clean (111) surface of copper, reaction Hf(OtBu)4 → C16H35HfO4* + H* (by C-H scission; Hf(OtBu)4 = tetrakis(tert-butoxo)hafnium) at a full inhibitor layer of ethanol (bound by EtOH → C2H5O* + ½ H2; 4.7 per nm²), less one molecule per cell,, 1.48 nm² cell by r²SCAN+rVV10 (remark: the inhibitors move aside, over an unknown barrier) => C–H distance between the reacting atoms in the transition state 1.82 Å, H–Cu distance between the reacting atoms in the transition state 1.89 Å, C–Cu distance between the reacting atoms in the transition state 2.14 Å
clean (110) surface of tungsten, reaction HfCp2Cl2 → C10H9Cl2Hf* + H* (by C-H scission; HfCp2Cl2 = dichlorobis(cyclopentadienyl)hafnium) at a full inhibitor layer of acetylacetone (enol) (bound by Hacac → C5H7O2* + ½ H2; 2.7 per nm²), 1.48 nm² cell by r²SCAN+rVV10 => C–H distance between the reacting atoms in the transition state 1.47 Å, H–W distance between the reacting atoms in the transition state 2.34 Å, C–W distance between the reacting atoms in the transition state 2.32 Å
clean (0001) surface of ruthenium, reaction Hf(NMe2)4 → C8H23HfN4* + H* (by C-H scission; Hf(NMe2)4 = tetrakis(dimethylamido)hafnium) at a full inhibitor layer of ethanol (bound by EtOH → C2H5O* + ½ H2; 5.7 per nm²), less one molecule per cell,, 1.57 nm² cell by r²SCAN+rVV10 (remark: an unconfirmed saddle; the inhibitors move aside, over an unknown barrier) => C–H distance between the reacting atoms in the transition state 1.68 Å, H–Ru distance between the reacting atoms in the transition state 2.24 Å, C–Ru distance between the reacting atoms in the transition state 2.42 Å